## H2* on Al/Ni-terminated NiAl(110) precovered with 12.8 Al*/nm², periodic surface cell of 0.94 square nanometres
optB88-vdW//rev-vdW-DF2 results
remark: the same calculation in rev-vdW-DF2 missed its lab check on clean surfaces
adsorption energy, with more negative values meaning stronger binding: -0.06 eV
change in E_ads with respect to the pristine surface (positive = less strongly bound): -0.01 eV

## the gas-phase dissociation AlMe2(OMe)⁻ → AlMe(OMe) + CH3⁻
ωB97M-V//ωB97X-D3(BJ) results
remark: not checked against measurements; the ion is at best metastable
fragmentation energy at 0 K: 3.36 eV

## silyl-transfer reaction SnCl4 + SiH4 → Sn(SiH3)Cl3 + HCl in the gas phase
transition-state theory with Eckart tunneling on CCSD(T)//ωB97X-D3(BJ) results
remark: not checked against measurements; its basis overbinds saddles with such heavy atoms, so the barrier is probably too low
log10(k_∞/cm³ molecule⁻¹ s⁻¹) at 100 °C: -41.1
log10(k_∞/cm³ molecule⁻¹ s⁻¹) at 200 °C: -35.0
log10(k_∞/cm³ molecule⁻¹ s⁻¹) at 300 °C: -31.0
log10(k_∞/cm³ molecule⁻¹ s⁻¹) at 400 °C: -28.1

## amorphous SiO2 with 4.1 OH/nm², reaction O-H* + Ru(EtCp)2 → O-Ru(EtCp)* + EtCpH (Ru(EtCp)2 = bis(ethylcyclopentadienyl)ruthenium) at a full inhibitor layer of tris(dimethylamino)(methyl)silane (bound by SiMe(NMe2)3 + H* → SiC5H15N2* + C2H7N; 1.4 per nm²), less one molecule per cell,, 1.45 nm² periodic slab model
ωB97M-V//r²SCAN+rVV10 results
remark: not checked against measurements; one patch of a glass that a learned potential made; the slab has a lower form
energy of the transition state with respect to the separated reactants: 1.10 eV
activation barrier from the adsorbed state: 2.35 eV
ΔE_rxn (separated reactants → adsorbed products): -0.15 eV
ΔE, separated reactants → separated products: 1.62 eV

## ferroelectric LiTaO3 (R3c), Si on Ta's site
HSE06 hybrid DFT results
remark: not checked against measurements
highest thermodynamically stable charge state: 3 e
lowest stable charge state: -1 e

## Mo(110) (clean surface), ordered monolayer of the thiol C11H24S (R-SH → RS* + ½ H2, R = undecyl), molecules packed at 3.58 per nm², 1 to a cell
r²SCAN+rVV10 on rev-vdW-DF2 geometries results
remark: this kind of calculation missed its lab check; such changes were mostly too negative
coating-induced work function change: -1.59 eV

## polar orthorhombic (Pca21) Hf0.5Zr0.5O2 with Dy on 6.25% of the cation sites and compensating vacancies on 1.56% of the O sites, σ = 0, Hf15Zr15Dy2O63 SQS (one configuration), homogeneous P reversal through Pbcm, O anions traversing the metal planes
HSE06 on r²SCAN+rVV10 geometries results
remark: not checked against measurements
polarization switching barrier: 174.6 meV per formula unit

## SiH2F(GeH3) + H2O → SiH2F(OH) + GeH4 (in water), 1 M in pure H2O, no dissociation, no explicit solvent waters
r²SCAN-D4/SMD//B3LYP-D4 results
remark: checked against only a few measurements
Gibbs free energy of reaction at 25 °C: -101.1 kJ mol⁻¹

## single H2O inserted into amorphous In-Ga-Zn oxide (2:1:3 cation ratio) as an intact molecule or an OH pair, at a site beside a void where it rests at charge 0 as two hydroxyls, with O bonded to Zn at 1.92 Å, Zn at 2.01 Å, In at 2.25 Å, and O bonded to Zn at 1.92 Å, Zn at 2.06 Å, Zn at 2.20 Å
HISS results
remark: a learned potential made the glass; not checked against measurements, and a related check on crystals missed; one site in one model
dissociation energy ΔE_diss (intact molecule → two hydroxyls): -0.41 eV

## amorphous In-Ga-Zn-O (In:Ga:Zn = 2:1:2), O atom (bonded to 1 In and 2 Zn; 3.38 Å from the defect) at an O vacancy (charge +2; the missing O was bonded to 1 In and 3 Zn; nearest metals Zn at 1.8 Å, Zn at 2.7 Å, In at 3.1 Å, Zn at 3.5 Å and Ga at 3.6 Å)
r2SCAN meta-GGA results
remark: not checked against measurements; a learned potential made the glass; includes a lasting rearrangement of the glass; without the cell's charged background, about 0.2 eV higher per unit of positive charge; with the core hole its sign may differ
O 1s binding energy shift without final-state effects, relative to the O average in the defect-free film: -0.77 eV
change in the atom's initial-state O 1s binding energy on introducing the defect: 0.11 eV

## H2S on the (101) face of fluorinated anatase TiO2 with 5.2 terminal F and 5.2 bridging F per nm², molecularly adsorbed at 0.86 per nm²
HSE06-D3//r²SCAN+rVV10 results
remark: not checked against measurements; the gap nearly closes, so it's sensitive to the cell and method
E_ad (negative values indicate attraction to the surface): -0.28 eV

## pyridine(ads) on the bare (110) facet of Ta, molecularly adsorbed at 0.81 per nm²
r²SCAN+rVV10 results
deformation energy of the surface: 0.33 eV
molecular deformation energy on adsorption: 4.07 eV
adsorbate-surface interaction energy relative to the deformed fragments: -8.43 eV
nonlocal vdW term of the adsorption energy: -0.64 eV

## cubic CoSi2 (cobalt disilicide) (Fm-3m), CaF2-type, under uniaxial tensile stress along [110]
r2SCAN meta-GGA results
remark: past the first instability in r2SCAN
true stress at 15% elongation: 30.1 GPa
true stress at 16.2% elongation: 31.1 GPa
true stress at 16.9% elongation: 30.8 GPa
true stress at 17.2% elongation: 30.6 GPa
true stress at 17.5% elongation: 25.1 GPa

## HfO2:Al,F (P21/c monoclinic) with 3.12% cation-site Al and 1.56% anion-site F, no applied stress, one SQS realization with cell contents Hf31AlO63F
r2SCAN meta-GGA results
remark: not checked against measurements
E − E_Pca2_1: -60.7 meV per formula unit

## ion-pair production in the gas phase (e + ZrH2Cl2 → ZrHCl2⁺ + H⁻ + e)
CCSD(T)//ωB97X-D3(BJ) results
remark: not checked against measurements
0 K thermochemical limit for the reaction: 9.93 eV

## an O vacancy near the interface of amorphous Al2O3 on amorphous InGa3Zn2O8, 4.9 Å into the amorphous InGa3Zn2O8 from interface 1, at a site bonded to 1 Ga + 1 In + 1 Zn
TASK results
remark: one site in one model; a metastable level in HSE06; the glass itself may hold the carrier; the same calculation in HSE06 missed its lab check
Fermi level above the amorphous InGa3Zn2O8 VBM at which charge states +1 and 0 have equal formation energy: 1.96 eV

## CF3CO* → CF3* + CO* on Rh(111) precovered with 4.0 I atoms/nm², periodic surface cell of 1.01 square nanometres
optB88-vdW//rev-vdW-DF2 results
remark: not checked against measurements
reaction energy for separately adsorbed reactants and products: -0.90 eV

## cubic Cu (copper) (Fm-3m), yttrium substitutional
LAK + defect scattering theory results
Δρ_0/c in the dilute limit: 8.21 μΩ cm per at.%

## bimolecular step Ti(N(CH3)2)2Cl2(ad) + AlH(CH3)2(ad) → Ti(N(CH3)2)2Cl(ad) + AlH(CH3)2Cl(ad) on the Al-terminated Al3Ti(110) slab
harmonic transition-state theory on rev-vdW-DF2 results
remark: this method missed its lab check on barriers; the program warned about an electronic state
log10 of the forward rate constant in site⁻¹ s⁻¹ at 200 °C and unit coverages: 6.8
log10 of the forward rate constant in site⁻¹ s⁻¹ at 300 °C and unit coverages: 7.9
log10 of the forward rate constant in site⁻¹ s⁻¹ at 400 °C and unit coverages: 8.7
log10(k_rev/s⁻¹) at 300 °C, per site at unit coverages: 6.6

## isolated Si⁰–Ni⁰ atom pair, ΔE = E_pair − ΣE_atom, lowest electronic state identified
scalar-relativistic Hartree-Fock results
remark: not checked against measurements
interaction potential at an internuclear distance of 1.8 Å: 2.332 eV

## SiH2N(C(CH3)(NCH(CH3)2))(CH(CH3)2) adsorbed on the Co(0001) surface
optB88-vdW//rev-vdW-DF2 results
remark: the same calculation in rev-vdW-DF2 missed its lab check
formation energy relative to CH4(g), NH3(g), SiH4(g) and H2(g): 4.05 eV

## tetragonal polymorph of Hf0.5Zr0.5O2 (P42/nmc) with tin replacing 37.5% of the host cations, no applied stress, one SQS realization with cell contents Sn12Hf10Zr10O64
r²SCAN+rVV10 results
effective coordination number around Sn: 5.7
mean bond length at Sn sites: 2.062 angstrom
effective coordination number around Hf: 5.9
mean bond length at Hf sites: 2.105 angstrom
effective coordination number around Zr: 6.2
mean bond length at Zr sites: 2.137 angstrom

## rhombohedral ZnInGaO4 (indium gallium zinc oxide) (R3m), substitutional lanthanum on the zinc site, orientationally averaged, ordered configuration, +1 charge state, without scattering by free carriers
HSE06 (partly with r²SCAN force constants) + T-matrix and Boltzmann transport results
remark: the same calculation in r2SCAN missed its lab check on dopants that give free carriers; the defect's scattering is probably a little low; the real, disordered material conducts heat much less well
concentration of defects at which the phonon thermal conductivity at 300 K falls by 10%: 7.3e+18 cm^-3
concentration of defects at which the phonon thermal conductivity at 300 K falls by 50%: 2e+20 cm^-3

## gaseous GaCl2(OCH2CF3), name: dichloro(2,2,2-trifluoroethoxo)gallium
ωB97M-V//ωB97X-D3(BJ) results
O 2p contribution to the orbital from which the electron is removed in vertical ionisation: 73 %
H 1s contribution to the orbital from which the electron is removed in vertical ionisation: 8 %
Cl 3p contribution to the orbital from which the electron is removed in vertical ionisation: 7 %
C 2p contribution to the orbital from which the electron is removed in vertical ionisation: 6 %
r_rms of the orbital vacated on vertical ionisation: 1.5 angstrom